At the SevenNet-0 (machine-learned potential) level, BaISbSr in R3m, No. 160 shows a bulk modulus of 31 GPa.
At the r2SCAN meta-GGA level, RhGe2 in Fm-3m shows a bulk modulus of 140 GPa.
At the SevenNet-0 (machine-learned potential) level, Ga$_{2}$Ti in Cmmm, No. 65 shows a bulk modulus of 92 GPa.
At the PET-OMat-S (machine-learned potential) level, C$_{3}$MoSiTi in P3m1, No. 156 (remark: doubtful: the cell is unstable against strain in DFT) shows a bulk modulus of 186 GPa.
According to DFT (PBEsol), Pd6Cu2B in Fm-3m (on the lattice of Pd6Ag2B) has a bulk modulus of 132 GPa.
At the DFT (PBEsol) level, ordered CaIn$_{0.8}$Al$_{0.2}$ in P4/mmm, No. 123 (in the Ca$_{5}$Mg$_{4}$Al lattice) shows a bulk modulus of 27 GPa.
According to r2SCAN meta-GGA, AuHgY$_{4}$ in P4/mmm, No. 123 (in the Y$_{4}$AuZn lattice) has a bulk modulus of 64 GPa.
According to DFT (PBEsol), BaGeO$_{8}$V$_{2}$ in P$\bar{3}$m1, No. 164 has a bulk modulus of 80 GPa.
According to PET-OMat-S (machine-learned potential), Cd$_{3}$SSe$_{5}$Zn$_{3}$ in P3m1, No. 156 has a bulk modulus of 49 GPa.
According to PET-MAD-S 1.6 (machine-learned potential), Cl$_{4}$HNa$_{5}$ in I4/mmm, No. 139 has a bulk modulus of 26 GPa.
At the PET-OMat-S (machine-learned potential) level, HgSe$_{2}$Te$_{2}$Zn$_{3}$ in Amm2, No. 38 shows a bulk modulus of 45 GPa.
According to r2SCAN meta-GGA, AsCoLa in I4$_{1}$md, No. 109 (in the LaPtAs lattice) has a bulk modulus of 65 GPa.
At the DFT (PBEsol) level, C$_{2}$Nb$_{2}$Zr in Immm, No. 71 shows a bulk modulus of 209 GPa.
According to MACE-MPA-0 (machine-learned potential), Al$_{4}$LaMg in F$\bar{4}$3m, No. 216 (remark: doubtful: the cell is unstable against strain in DFT) has a bulk modulus of 59 GPa.
At the HSE06+D3 level, magnesium thioaluminate (MgAl$_{2}$S$_{4}$) in R$\bar{3}$m, No. 166 shows a bulk modulus of 36 GPa.
According to PET-OMat-S (machine-learned potential), LiTiIrSn in F-43m (on the lattice of LiHfIrSn) has a bulk modulus of 106 GPa.